Calculated properties

amorphous InGaZnO4, In atom (bonded to 6 O at 2.10 to 2.43 Å) (the higher in coupling of 2 such), defect-free quenched configuration #6 by LAK on r²SCAN geometries (remark: such values missed their lab check, which had only other elements; a learned potential made the glass) => quadrupole coupling C_Q of ¹¹⁵In 172 MHz